Computed values

a free-standing (110) film of 8 cation layers cut from monoclinic (P21/c) Hf0.5Zr0.5O2, Hf and Zr in alternate planes, at +1.5% biaxial strain, bare by r2SCAN+rVV10 (remark: not checked against measurements) => average net cation charge from Bader analysis in cation layer 7, counted from the termination with the higher vacuum level 2.65 e, average net cation charge from Bader analysis in cation layer 8, counted from the termination with the higher vacuum level 2.59 e
free-standing (110) slab of monoclinic (P21/c) HfO₂ with 8 cation layers, HCl coverage of 3 per 38 Å² on each side by r2SCAN+rVV10 (remark: not checked against measurements; some molecules are loosely bound and turn easily; sensitive to the arrangement of H) => average net cation charge from Bader analysis in cation layer 7, counted from the termination with the higher vacuum level 2.64 e, average net cation charge from Bader analysis in cation layer 8, counted from the termination with the higher vacuum level 2.58 e